First-principles data

r2SCAN predicts that the (331) surface of HfMo2 (Fd-3m) has a vacuum work function of 3.77 eV. r2SCAN+rVV10 gives the (111) surface of antiperovskite La3InO (Pm-3m) a vacuum work function of 3.26 eV.